- Ba₂OsInO₆ (#225): PBEsol (remark: not the ground state) mean atomic volume 14 Å3/atom
- CsRbAg₂BrCl₃ (#8): PBEsol calculated electronic band gap 2.2 eV
- Pt4AlGa3Ge4 (P-43m), -1% uniaxial strain along [001]: CHGNet 0.3.0 (machine-learned potential) ΔE vs. the undeformed cell -0.030 meV atom⁻¹, uniaxial stress (tension positive) 0.065 GPa
- BaRh₂Sn (#166), +0.75% uniaxial strain parallel to [0001]: r2SCAN average strain perpendicular to the loading direction -0.083 %
- Sn5GeSi3C (Cm): r2SCAN formation enthalpy 0.3 eV per atom
- CaAgInSi₂ (#119): SCAN (remark: doubtful) electronic density of states near the Fermi level (within about 0.2 eV) 0.327 states/eV per atom
- chalcopyrite CdSiAs₂: PBEsol mean atomic volume 24 Å3/atom
- Cd₄BeTe₅ (#160), +1% uniaxial strain parallel to [0001]: r2SCAN average strain perpendicular to the loading direction -0.310 %
- Mg₂Pb₃S₄Se (#160): LDA calculated electronic band gap 0.7 eV
- InGa₃As₄ (#121): r2SCAN+D4+SOC mean atomic volume 24 Å3/atom
- YSi2NbO8 (I-4m2): LDA formation enthalpy -3.3 eV per atom
- Pb₂ZnSSe₂ (#164): LDA mean atomic volume 23 Å3/atom